Simulation summary

At the r²SCAN+rVV10 level, the reaction Si-O + H2O → Si-OH + H-O of one molecule with one Si-O bond in amorphous Si44O66 cell representing SiOₓ at x = 1.5 (at one 1.64 Å bond picked as typical, with the attacked Si bonded to 4 O, and the leaving O to 2 Si at an angle of 124° to the bond) (remark: the glass is a bond-switching model; the highest of 2 saddles; a higher saddle may lie on the way) shows a zero-point correction to the transition-state energy (relative to the free gas and the empty glass) of -0.01 eV.
According to harmonic transition-state theory on optB88-vdW//rev-vdW-DF2, the reaction Rh(CH2CHCH2)2* + H* → Rh(CH2CHCH2)* + CH3CHCH2* on the Rh(211) surface (remark: the same calculation in rev-vdW-DF2 missed its lab check on barriers; the saddle is only one stage's, and another may be higher; DFT didn't follow the whole path; an earlier saddle may be higher) has a log10 of the forward rate constant in s⁻¹ (200 °C, per site at unit coverages) of 4.0, a log10 of the forward rate constant in s⁻¹ (300 °C, per site at unit coverages) of 5.6, a log10 of the forward rate constant in s⁻¹ (400 °C, per site at unit coverages) of 6.8 and a log10 of the backward rate constant in s⁻¹ (300 °C, per site at unit coverages) of 4.6.
According to LDA on r²SCAN geometries, 1/6[11-2](111) slip in GaNi3 in Pm-3m (between atomic planes 2.04 Å apart) (remark: not checked against measurements) has a unstable stacking fault energy (relaxed only along the normal) of 239 mJ/m² and a fault energy after the whole slip (relaxed only along the normal) of 186 mJ/m².
At the r²SCAN ΔSCF on HSE06 geometries level, an Al atom (bonded to 4 O at 1.75 to 1.84 Å; 2.3 Å from the defect's centre; 0.7 Å into the amorphous Al2O3 from the interface) at an O vacancy (charge 0; 0.4 Å into the amorphous Al2O3 from the interface) in a stack of a-Al2O3/a-InGaZnO4 stack (remark: atoms' shifts narrowly missed their lab check; one small model of the interface; includes a wider rearrangement of the stack; the frozen core made Al's shifts 12% off in test molecules) shows a core-level Al 2p binding-energy shift (relative to the same atom without the defect) of -0.25 eV.